Crystal; Space group; Method; θ_D from the mean sound velocity [K]
tetragonal ordered BeSn0.5Si0.5P2; No. 82; DFT (PBEsol); 527.1
hexagonal MoNi2; No. 191; DFT (PBEsol); 483.0
orthorhombic AlBGa3Sb5; No. 44; r2SCAN meta-GGA; 295.4
cotunnite-type CaH2; Pnma; r2SCAN meta-GGA; 611.7
orthorhombic ordered Cd0.75Hg0.25S0.75Se0.25; No. 38; DFT (PBEsol); 193.1
rhombohedral ordered Sc0.4In0.2Al0.4N; No. 160; DFT (PBEsol); 784.7
monoclinic ordered In0.625Al0.375P; No. 8; MACE-MPA-0 (machine-learned potential); 346.9
tetragonal MgSn2Y; No. 123; DFT (PBEsol); 240.7
orthorhombic Ba2F5; No. 72; DFT (PBEsol); 288.2
tetragonal CdCuY2; No. 123; DFT (PBEsol); 259.2
NaGeP; P63mc; DFT (PBEsol); 347.4
monoclinic Ba2Bi2O2Se3; No. 12; DFT (PBEsol); 206.7
CaMg3SnN4; Cm; DFT (PBEsol); 499.3
monoclinic ordered Mg0.5Hg0.5Se0.5Te0.5; No. 8; DFT (PBEsol); 154.0
rhombohedral CdS2Sc; No. 166; DFT (PBEsol); 316.7
monoclinic AgMgO6Se2; No. 12; DFT (PBEsol); 290.1
monoclinic ordered In0.75Al0.25As0.25Sb0.75; No. 6; SOGGA; 215.1
tetragonal CuHfSc2; No. 123; HSE06 hybrid DFT; 299.9
orthorhombic AsIn3P2; No. 25; GFN1-xTB (tight binding); 220.3
monoclinic BiLuO6Sr2; No. 12; DFT (PBEsol); 400.6
PtNiGeSi; Pmn21; DFT (PBEsol); 361.2
orthorhombic GaRu2Y2; No. 71; HISS; 298.2
Sc2ZrIn; P4/mmm; DFT (PBEsol); 333.9
orthorhombic C4CaY; No. 65; r2SCAN meta-GGA; 475.2
trigonal LaMn2Sb2; No. 164; DFT (PBEsol); 229.3
InGa3Sb2As2; Amm2; DFT (PBEsol); 259.8
tetragonal Ag2MgS4Ti; No. 82; DFT (PBEsol); 210.5
Rb2TlI3; Immm; DFT (PBEsol); 103.9
trigonal BeCd2Te6Zn3; No. 156; DFT (PBEsol); 204.4
Au2CuAl; P4/mmm; DFT (PBEsol); 204.1
GaAl5P5Sb; P3m1; DFT (PBEsol); 426.6
CaIn2S3O; Cm; HSE06 hybrid DFT; 323.9